Calculated properties

amorphous Ga-Zn oxide (Ga:Zn = 2:1), Ga atom (with a share of the trapped electrons; neighbours O at 1.87, 1.87 and 1.98 Å; nearest metal Ga at 2.60 Å; 1.51 Å from the defect) at an O vacancy (charge 0; the missing O was bonded to 2 Ga and 1 Zn; nearest metals Ga at 1.5 Å, Ga at 1.7 Å, Zn at 2.2 Å, Ga at 3.2 Å and Ga at 3.3 Å); HSE06 on r²SCAN geometries (remark: such values missed their lab check; a learned potential made the glass); C_Q(⁷¹Ga) 19.0 MHz; EFG asymmetry parameter η 0.77
the reaction CCHCHC* → 2 CHC* on Ru(10-15); RPBE//rev-vdW-DF2 (remark: not checked against measurements); reaction energy with each species adsorbed separately -0.54 eV
bare, unpassivated (110) GaAs, C atom (in CH3; bonded to 3 H, and to Ga of the surface) of reacted InMe3 (split into C2H6In (on As) and CH3 (on Ga)), adsorbate coverage of 0.74 per nm²; HSE06 ΔSCF on r²SCAN+rVV10 geometries (remark: not checked against measurements; other products may be lower); shift in carbon 1s binding energy from that of carbon bonded to 3 H and In in trimethylindium vapour -1.39 eV
amorphous oxide with a metal composition of In:Ga:Zn = 1:3:2, Ga atom (bonded to 5 O at 1.85 to 2.07 Å), quenched sample no. 4, free of defects; HSE06 on r²SCAN geometries (remark: such values missed their lab check; a learned potential made the glass); C_Q(⁷¹Ga) -16.2 MHz
SiH2(SiH3)–Br + HF reaction in water (Si–Br cleavage, cluster model of Si following a halogen etch), 1 M etchant, 3 more waters treated explicitly, associative channel; PBE0-D3(BJ)/SMD//B3LYP-D4 (remark: this method missed its lab check; rough, as its top isn't a saddle); Gibbs free energy barrier at 25 °C (largest rise from the reactants or any preceding minimum) 37.1 kJ/mol; log10 of the Eyring rate constant per bond (s⁻¹) at 25 °C and 1 M etchant 6.3
reduction [Sn(OH)5(H2O)]⁻ + 2 H⁺ + 2 e⁻ → [Sn(OH)3]⁻ + 3 H2O in aqueous solution; ωB97M-V/SMD//B3LYP-D4 with 12 explicit outer waters plus a DLPNO-CCSD(T) correction found without them (remark: the method's mean absolute error on like measurements is 0.09 V); E° vs SHE 0.02 V
bond cleavage in isolated Ti(GeH3)Cl3⁻ giving TiCl3⁻ + GeH3; ωB97M-V//ωB97X-D3(BJ) (remark: not checked against measurements); reaction energy for dissociation at 0 K 2.22 eV
monoclinic hafnium(IV) oxide, Ti substitutional on Hf (Ti(Hf)), charge -1, spin 1/2, about C1 symmetry, nucleus: Ti with 7 O at 2.03 to 2.32 Å, part of the defect and with the most spin; r²SCAN on HSE06 geometries (remark: not checked against measurements); quadrupole coupling constant eQV_zz/h for titanium-47 59.9 MHz